First-principles data

r2SCAN gives Ca₂NiIr₃Ga₄ (P4̄m2, No. 115) a Ni quadrupolar coupling constant C_Q (absolute value) of 4.32 MHz and a position of the highest-frequency peak in the nickel NQR spectrum of 2.16 MHz. r²SCAN+rVV10 gives Tl3Sc2InTe6 (C2/m) an In quadrupolar coupling constant C_Q (absolute value) of 22.0 MHz and a position of the highest-frequency peak in the indium NQR spectrum of 3.67 MHz. r2SCAN predicts that Fr₂RaZn₃F₁₂ (R3̄m, No. 166) has a Zn quadrupolar coupling constant C_Q (absolute value) of 6.46 MHz and a position of the highest-frequency peak in the zinc NQR spectrum of 1.76 MHz. r2SCAN gives Sr₂Cu₄GeP₃ (P4̄m2, No. 115) a Ge quadrupolar coupling constant C_Q (absolute value) of 95.9 MHz and a position of the highest-frequency peak in the germanium NQR spectrum of 16.0 MHz. r2SCAN gives Ta₄NiAl (P4/mcc, No. 124) a Ni quadrupolar coupling constant C_Q (absolute value) of 28.8 MHz, a position of the highest-frequency peak in the nickel NQR spectrum of 14.4 MHz, an EFG V_zz (Al) of 0.66 ×10²¹ V/m², an asymmetry parameter of the electric field gradient at Al of 0.00, an Al quadrupolar coupling constant C_Q (absolute value) of 2.32 MHz and a position of the highest-frequency peak in the aluminum NQR spectrum of 0.697 MHz. r²SCAN+U+rVV10 gives RbTi₂Cl₈ (P1̄, No. 2) a Ti quadrupolar coupling constant C_Q (absolute value) of 21.8 MHz and a position of the highest-frequency peak in the titanium NQR spectrum of 4.48 MHz. r2SCAN gives TaPt₈Ga₂ (C2/m, No. 12) a Ga quadrupolar coupling constant C_Q (absolute value) of 20.7 MHz and a position of the highest-frequency peak in the gallium NQR spectrum of 11.0 MHz. r2SCAN gives Sc₂RuGe (P4/mmm, No. 123) a Ru quadrupolar coupling constant C_Q (absolute value) of 70.4 MHz, a position of the highest-frequency peak in the ruthenium NQR spectrum of 21.1 MHz, an EFG V_zz (Ge) of 0.25 ×10²¹ V/m², an asymmetry parameter of the electric field gradient at Ge of 0.00, a Ge quadrupolar coupling constant C_Q (absolute value) of 1.16 MHz and a position of the highest-frequency peak in the germanium NQR spectrum of 0.194 MHz. r²SCAN+U+rVV10 gives Rb₂CuMnI₆ (Cm, No. 8) a Mn quadrupolar coupling constant C_Q (absolute value) of 28.6 MHz and a position of the highest-frequency peak in the manganese NQR spectrum of 8.55 MHz. r2SCAN gives Mg₃PdGa (Pmmn, No. 59) a Ga quadrupolar coupling constant C_Q (absolute value) of 22.4 MHz and a position of the highest-frequency peak in the gallium NQR spectrum of 11.4 MHz. r2SCAN predicts that BaSrAuGe3 (Fmmm) has a Sr quadrupolar coupling constant C_Q (absolute value) of 6.98 MHz and a position of the highest-frequency peak in the strontium NQR spectrum of 1.16 MHz. r2SCAN gives NaAsS₂ (P2₁/c, No. 14) an As quadrupolar coupling constant C_Q (absolute value) of 165 MHz and a position of the highest-frequency peak in the arsenic NQR spectrum of 84.8 MHz.